Computed values

Formula & Space group & Case & Functional & Remark & Computed band gap E$_g$ [eV] & experiment \\
\hline
ordered Mg$_{0.25}$Cd$_{0.25}$Zn$_{0.5}$O & I$\bar{4}$2m & - & G0W0 with spin-orbit coupling & - & 2.9 & - \\
BaAgSF & P4/nmm & - & evGW0 & - & 3.0 & - \\
GaAsO$_4$ & C222$_1$ & - & HSE06 & - & 5.5 & - \\
BaGe$_4$O$_9$ & C2 & - & r2SCAN & - & 3.7 & - \\
In$_2$AlP$_3$ & I$\bar{4}$m2 & - & HSE06 & - & 2.2 & - \\
CsSmSe2 & R-3m & - & r2SCAN+rVV10 & 4f levels left out & 2.1 & - \\
Cu2ZnSiTe4 & I-4 & - & HSE06+D3 & - & 1.5 & Cu2ZnSiTe4 (tetragonal, I-42m): band gap = 1.47 eV \\
hexagonal close-packed Pt & - & spin-paired calculation & r2SCAN & - & 0.0 & Pt (Fm-3m): band gap = 0 eV (a metal, no gap) \\
Hg$_{12}$Cd$_{11}$NiO$_{24}$ & C2/m & - & HSE06 & - & 1.8 & - \\
Cs$_4$TlBr$_6$ & P4/mnc & - & HSE06 & - & 0.6 & - \\
Zn5SeS4 & I-4m2 & - & DD-RSH-CAM with spin-orbit coupling & - & 3.7 & - \\
TlIn3Se4 & I422 & - & G0W0 with spin-orbit coupling & - & 1.1 & - \\